DFT results

The band of the skeletal bend at N bonded to two C and Hf (mixed with the skeletal bend at Hf bonded to three N and Si; the higher in wavenumber of 2 such; 2 modes per cell) at the reacting site after the step Si-H* + Hf(NEtMe)4 → Si-Hf(NEtMe)3* + HNEtMe on H–Si(100)(2×1) with one Si–H bond per dimer atom (1.2 nm² cell) was studied in PBEsol (remark: the product may have lower forms), where its intensity-weighted harmonic frequency ΣI_iω_i/ΣI_i equals 405 cm-1. Within r2SCAN+rVV10, the band of the Si-F stretch of F bonded to Si (mixed with the motion of the slab's own bonds; 8 modes per cell) on α-cristobalite SiO2(101) with 4.9 F per nm² (1.6 nm² cell) (remark: such values missed their lab check in r2SCAN+rVV10) is found to have an intensity-weighted harmonic frequency ΣI_iω_i/ΣI_i of 978 cm-1.